Within r2SCAN meta-GGA, Ag5Cu3 (Amm2) is found to have a formation energy per atom of 0.1 eV per atom.
Within DFT-LDA, AgAlCuTi (F-43m) is found to have a volume of 14 Å³/atom.
kesterite Cu2ZnSnSe4 (I-4) was studied in SCAN0, where its theoretical smallest valence-to-conduction band gap at the same k-point equals 1.512 eV. As measured, Cu2ZnSnSe4 (I-4) has a band gap of 1.0 eV (direct).
Within DFT-LDA, C10H8BrN3O2 (P21/m) (remark: doubtful) is found to have a conduction-band effective mass of 9.25 m0.
LiO2Sb (P21/m) was studied in MS2 (remark: doubtful: it includes the strain energy of another functional's geometry), where its formation energy per atom equals -1.6 eV per atom.
C12H24MnN6O2S4 (P21/c) was studied in MVS, where its highest spin moment of any atom equals 4.542 μB.
Within PET-OMat-S (machine-learned potential), Cu2SnZr (P63/mmc) (biaxial ε_∥ = -2.4%, (0001) plane) is found to have a volume of 17 Å³/atom.
Al3Ga3P4Sb2 (P3m1) was studied in r2SCAN meta-GGA, where its elastic constant C33 equals 156.6 GPa, its elastic constant C44 equals 38.31 GPa, its Hill-averaged Poisson ratio equals 0.246, its empirical Vickers hardness estimate equals 6.669 GPa, its longitudinal sound speed in the polycrystalline material equals 5.774 km s⁻¹ and its shear sound speed (polycrystalline) equals 3.353 km s⁻¹.